Compound, System, Theory, Remark, Mean length of its O-Al bonds to the surface (before the kick) [Å], Bader charge of the kicked O (before the kick) [e], Mean Bader charge of the Al bonded to it (before the kick) [e]
bare amorphous Al2O3, "recoil ejection of O from the surface, kick along the outward normal to the O atom, which has 2 O-Al bonds to the surface and is outermost, 1.11 nm² cell at 0 K", DFT (r2SCAN), a learned potential made the glass, 1.73, -1.60, 2.46